First-principles data

reaction Ni(acac)2* → Ni(CH3C(O)CC(CH3)O)(acac)* + H* on Al/Ni-terminated NiAl(110) precovered with 1.2 acac per nm², 1.64 nm² cell, acac: acetylacetonate | r2SCAN+rVV10//rev-vdW-DF2 (remark: the same calculation in rev-vdW-DF2 missed its lab check on clean surfaces' barriers; any barrier to entering the layer is left out) | energy of the transition state relative to the gas-phase reactant -0.33 eV
an extra Cu atom in organosilicate glass (SiCOH) with CH2 as a quarter of its bridges, charge 0, mean over cells' lowest sites | r2SCAN meta-GGA (remark: this method missed its lab check; the glass is a bond-switching model) | distance from Cu to its nearest atom 1.50 Å
(0001)-oriented β-Si₃N₄ with 6.0 NH₂ and 6.0 NH surface species per nm², band of the twist of NH2 bonded to Hf and Si (one mode per cell) at the reacting site after the step N-H* + Hf(NEtMe)4 → N-Hf(NEtMe)3* + HNEtMe, 1.5 nm² cell | rev-vdW-DF2 (remark: not checked against measurements; the product may have lower forms) | infrared intensity (per cell, field normal to the surface) 0.8 km/mol
ZnInGaO₄ (R3m, #160), P-for-O substitution (P_{O}), ordered model, (3 Ga + 1 Zn)-coordinated O site, charge -1, no free-carrier scattering, 1e20 defects/cm³ | PBEsol (partly with r2SCAN force constants) + T-matrix and Boltzmann transport (remark: the same calculation in r2SCAN missed its lab check on dopants that give free carriers; the defect's scattering is probably a little low; the real, disordered material conducts heat much less well) | lattice thermal conductivity at 300 K (perpendicular to c) 16.9 W/(m K) | lattice thermal conductivity at 300 K (along c) 13.9 W/(m K)
SiFN(CH3)2 adsorbed on Si-terminated tetragonal MoSi2(112) | rev-vdW-DF2 (remark: the surface itself rearranges) | net Bader charge on the adsorbate -0.42 e | work function change on adsorption (one adsorbate per 1.24 nm²) -0.56 eV | highest harmonic wavenumber of the adsorbate 3031 cm-1
gaseous RuOCl3⁺, triplet, cation of: trichlorooxoruthenium | ωB97X-D3(BJ) | Ru-O distance 1.614 Å | Ru-Cl distance (center to ligand) 2.133 Å | Cl-Ru-Cl angle 105 degrees | Cl-Ru-O angle 114 degrees
single N-for-O substitution in amorphous-phase Ga₂O₃, at an O site originally bonded to Ga at 1.85 Å, Ga at 1.85 Å, Ga at 1.96 Å | HSE06 (relaxed in HSE06) (remark: a learned potential made the glass; not checked against measurements, and a related check on crystals missed; one site in one model) | transition level below conduction band (+1/0) 1.53 eV | transition level below conduction band (0/-1) 1.25 eV | transition level above valence band (+1/-1) 2.31 eV | transition level above valence band (+1/0) 2.17 eV | transition level above valence band (0/-1) 2.46 eV
HfZrO₄ (Pc, #7), C-for-O substitution (C_{O}), polar orthorhombic phase, Hf and Zr in alternate (001) planes, charge +3, spin 1/2, on the O site with 2 Hf and 2 Zr at a mean 2.19 Å, about C1 symmetry, nucleus: Hf with 7 O at 2.04 to 2.27 Å, 4.8 Å from the atom with the most spin | r2SCAN on HSE06 geometries (remark: the isotropic part lacks core polarization) | isotropic ¹⁷⁷Hf hyperfine coupling a 12.9 MHz | axial ¹⁷⁷Hf hyperfine coupling b (A∥ = a + 2b) 0.53 MHz
reaction Ti(CH3CH(CH3)O)3(NH2)* → Ti(CH3CH(CH3)OH)(CH3CH(CH3)O)2(NH)* on N/Ti-terminated TiN(100) | rev-vdW-DF2 (remark: this method missed its lab check; no saddle, and the path may rise further; the top lies below the separated reactants or products) | energy of the proposed path's top above the adsorbed reactant 1.63 eV
gas-phase reaction Al(N(CH3)2)2I → AlH(N(CH3)2)I + CH3NCH2 | r2SCAN+rVV10//PBE0-D3(BJ) (remark: the same calculation in ωB97M-V missed its lab check on main-group barriers; the saddle lies below the separated products) | activation enthalpy at 298 K (one step) 156.8 kJ/mol
monoclinic ZrO2 (P21/c), N on O's site, threefold O site, charge -1, no free-carrier scattering, 1e20 defects/cm³, averaged over directions | r2SCAN + T-matrix and Boltzmann transport (remark: this method missed its lab check on dopants that give free carriers; the defect's scattering is probably a little low; the host's anharmonic force constants fit less well than usual) | lattice thermal conductivity at 300 K (with only the defect's force-constant change) 10.5 W/(m K)
the reaction CH3* → CH2* + H* on Ir(111) | harmonic transition-state theory on optB88-vdW//rev-vdW-DF2 (remark: the same calculation in rev-vdW-DF2 missed its lab check on barriers) | log10 of the forward rate constant in s⁻¹ (200 °C) 8.5 | log10 of the forward rate constant in s⁻¹ (300 °C) 9.1 | log10 of the forward rate constant in s⁻¹ (400 °C) 9.5 | log10 of the backward rate constant in s⁻¹ (300 °C, per site at unit coverages) 8.9
Si₂* ⟶ 2 Si* on Al₃Ti(110) with Al termination | RPBE//rev-vdW-DF2 (remark: not checked against measurements) | reaction energy (each species adsorbed separately) -0.27 eV
wurtzite AlN co-doped with Mg (12.5% of cation sites) and Ge (12.5% of cation sites), stress-free, one quasi-random Al36Mg6Ge6N48 cell, single domain | r2SCAN+rVV10 (remark: not checked against measurements) | piezoelectric constant e33 1.41 C/m² | piezoelectric constant e31 -0.57 C/m² | piezoelectric constant e15 -0.33 C/m² | piezoelectric constant e31,f of a clamped film -0.99 C/m²
a-InGaZnO (In:Ga:Zn = 2:1:1), nearest metal to an H on metal at an O vacancy holding one H (charge -1; with two electrons trapped on metals) | r2SCAN ΔSCF (remark: not checked against measurements; a learned potential made the glass; without the cell's charged background, about 0.2 eV higher per unit of positive charge; most sites may ionize in a larger cell; some sites aren't minima in HSE06; some sites include a lasting rearrangement of the glass; most sites are probably less stable than at charge +1) | core-level Ga 2p binding-energy shift (relative to its element's mean in the defect-free film, mean over 6 sites where that is Ga) 0.04 eV | core-level Ga 2p binding-energy shift (relative to its element's mean in the defect-free film, lowest of 6 sites where that is Ga) -0.45 eV | core-level Ga 2p binding-energy shift (relative to its element's mean in the defect-free film, highest of 6 sites where that is Ga) 0.29 eV
isolated system of two neutral potassium atoms, lowest electronic state found | scalar-relativistic r2SCAN | highest occupied orbital energy (3 Å apart) -2.75 eV | highest occupied orbital energy (3.25 Å apart) -2.69 eV
lone indium adatom on suspended monolayer 1H-TaS₂ with one oxygen dopant replacing an S atom of the upper face | r2SCAN+rVV10 on rev-vdW-DF2 geometries (remark: not checked against measurements; noisy, as this method makes the sheet falsely magnetic) | barrier to pass through the sheet from where it lands (from above) 5.22 eV | barrier to pass through the sheet from where it lands (from below) 5.06 eV
second transition state in the aqueous cleavage of the Si-Si bond of SiH2F-SiH3 (a cluster model of silicon) by HF2⁻, 3 further explicit waters, etchant at 1 mol/L, associative path; at this point: Si-Si breaks | ωB97M-V/SMD//B3LYP-D4 | Si-Si Wiberg bond order (bond to the leaving group) 0.29 | intrinsic atomic orbital charge on the central Si 1.40 e | intrinsic atomic orbital charge on the leaving Si -0.22 e
amorphous In-Ga-Zn oxide (In:Ga:Zn = 4:2:3), O atom (neighbours Zn at 1.97 Å (which has 4 O), Zn at 1.99 Å (4 O), In at 2.16 Å (6 O), In at 2.24 Å (6 O); H at 2.16 Å; 2.16 Å from the defect) at interstitial H (charge 0; as H on metal; nearest metals Zn at 1.8 Å, Ga at 2.6 Å, Zn at 2.8 Å, In at 2.8 Å and In at 3.1 Å) | HSE06 on r2SCAN geometries (remark: a learned potential made the glass; the structure isn't a minimum in HSE06; this form is never the stable one in HSE06) | net s spin on the atom (in its PAW sphere) 0.009 electrons | net p spin on the atom (in its PAW sphere) 0.128 electrons
gaseous LaBr3, name: lanthanum tribromide | ωB97X-D3(BJ) | La-Br distance (center to ligand) 2.730 Å | smallest Br-La-Br angle 119 degrees | largest Br-La-Br angle 120 degrees
gaseous MoF3Cl2⁻, triplet, anion of: dichlorotrifluoromolybdenum | ωB97X-D3(BJ) | zero-point energy 0.235 eV | lowest harmonic wavenumber 108 cm-1 | highest harmonic wavenumber 682 cm-1
amorphous TiO2 with 4.1 OH per nm², tetrakis(dimethylamido)hafnium adsorbed on a full inhibitor layer of (dimethylamino)trimethylsilane (bound by SiMe3(NMe2) + H* → SiC3H9* + C2H7N; 3.4 per nm²), less one molecule per cell,, 1.46 nm² cell | transition-state theory on rev-vdW-DF2//r2SCAN+rVV10 (remark: not checked against measurements; one patch of a glass that a learned potential made; with estimated vibrations) | Arrhenius activation energy of molecular desorption (250 °C) 0.69 eV | log10 of the rate constant of molecular desorption in s⁻¹ (150 °C) 10.8 | log10 of the rate constant of molecular desorption in s⁻¹ (250 °C) 12.4
a-Al₂O₃ (7.2 OH/nm²), C atom (in C2H6Al; bonded to 3 H and Al; one of 2 alike) of reacted AlMe3 (split into C2H6Al (on O) and CH3 (on Al)), coverage 0.90 per nm² | r2SCAN ΔSCF on r2SCAN+rVV10 geometries (remark: not checked against measurements; one small patch, and a learned potential made the glass; the surface is metastable, as it has a lower form; other products may be lower) | core-level C 1s binding-energy shift (relative to C bonded to 3 H and Al in gaseous AlMe3) -1.43 eV | initial-state part of the C 1s shift (relative to C bonded to 3 H and Al in gaseous AlMe3) -0.60 eV | final-state (screening) part of the C 1s shift (relative to C bonded to 3 H and Al in gaseous AlMe3) -0.83 eV
the gas-phase ion-pair formation e⁻ + AlMe3(CO) → AlMe3⁻ + CO⁺ + e⁻ | ωB97M-V//ωB97X-D3(BJ) (remark: not checked against measurements; unsure, as CCSD(T) disagrees) | thermochemical threshold energy at 0 K 14.67 eV
bare Mo(110), full inhibitor layer of ethanethiol (bound by EtSH → C2H5S* + ½ H2), 1.54 nm² cell, 5.9 molecules per nm² | RPBE//r2SCAN+rVV10 (remark: r2SCAN+rVV10 missed its lab check on layers' densities and losses) | mean reaction energy per molecule -1.38 eV | reaction energy of putting back the most weakly held molecule -0.59 eV
Mo(CO) adsorbed on Si-terminated Mo3Si(110) | rev-vdW-DF2 | net Bader charge on the adsorbate 0.12 e | work function change on adsorption (one adsorbate per 1.35 nm²) 0.22 eV | highest harmonic wavenumber of the adsorbate 1933 cm-1
aqueous cleavage of the Si-O bond of SiH2(OH)-OSiH3 (a cluster model of hydrogen silsesquioxane) by water (helped by H3PO4), 3 further explicit waters, etchant at 1 mol/L, associative path | ωB97M-V/SMD//B3LYP-D4 (remark: this method missed its lab check) | electronic energy of the reactant complex relative to the separated reactants -32.2 kJ/mol | electronic energy of the first transition state relative to the separated reactants (Si-O forms) -4.5 kJ/mol | electronic energy of the intermediate relative to the separated reactants (adduct) -14.1 kJ/mol | electronic energy of the second transition state relative to the separated reactants (Si-O breaks and 4 H transfers) 29.9 kJ/mol | electronic energy of the product complex relative to the separated reactants -23.4 kJ/mol
SiBr* on Si-terminated NbSi₂(101̄2) | rev-vdW-DF2 (remark: this method missed its lab check) | formation energy (against SiH4(g), HBr(g) and H2(g)) -1.74 eV
amorphous In-Ga-Zn oxide (In:Ga:Zn = 1:2:1), Ga atom (with a share of the trapped electrons; neighbours O at 1.83, 1.92 and 2.01 Å; nearest metal Ga at 2.55 Å; 2.94 Å from the defect) at interstitial H (charge -1; as a hydroxyl; nearest metals Ga at 2.5 Å, Ga at 2.6 Å, Ga at 2.9 Å, Ga at 3.0 Å and Zn at 3.2 Å) | LAK ΔSCF on r2SCAN geometries (remark: not checked against measurements; a learned potential made the glass; metals trap two of the electrons, and in HSE06 such forms are almost never as stable as charge +1; without the cell's charged background, about 0.2 eV higher per unit of positive charge) | core-level Ga 2p binding-energy shift (relative to its element's mean in the defect-free film) -0.48 eV
layered hexagonal (held flat) AlN with B on 20.8% of the cation sites, stress-free, one quasi-random Al38B10N48 cell | r2SCAN+rVV10 (remark: not checked against measurements) | lattice constant a 3.100 Å | lattice constant c 4.487 Å
zinc-blende SiC, H interstitial (Hᵢ), charge -1, no free-carrier scattering, 1e20 defects/cm³ | r2SCAN + T-matrix and Boltzmann transport (remark: this method missed its lab check on dopants that give free carriers; the defect's scattering is probably a little low; may not be converged in the phonon mesh) | lattice thermal conductivity at 300 K (with only the defect's force-constant change, as if it had no mass) 330 W/(m K)
m-phase (P21/c) ZrO₂(001) capacitor with W(110) top and bottom electrodes shorted together, 8 cation planes thick, clamped to the polar phase's lattice, twofold axis a along the polar phase's long axis, bcc W strained to fit the film, abrupt single-domain model, at the narrower of its two interfaces | r2SCAN+rVV10 (remark: not checked against measurements; the film reconstructed here) | distance from the film's outermost cations to the electrode's first plane 2.62 Å | buckling of the electrode's first plane 0.48 Å | Bader charge of the nearer half of the electrode 1.92 e/nm² | mean Bader charge of the film's outermost O -1.26 e | greatest height of the film's O beyond its outermost cations 1.27 Å